Simulation summary

Crystal & Case & Functional & Remark & Co-C distance in the transition state (breaking bond) [Å] & Magnitude of the transition state's imaginary frequency (rigid slab) [cm-1] & Net Bader charge on the adsorbate in the transition state [e] & Zero-point correction to the forward barrier [eV] \\
\hline
reaction CoCp(CO)2* → Co(CO)2* + (Cp)* on Si-terminated CoSi2(111) precovered with 3.4 (Cp) per nm² & slab cell with a surface area of 1.49 nm² & rev-vdW-DF2 & the barrier may be far too high, as the path may not begin at the reactant's lowest pose; the layer rearranges into a higher form than its reference, and a lower one may exist; the search may have missed a lower arrangement of the layer; DFT didn't follow the whole path & 2.08 & 86 & -0.56 & -0.10 \\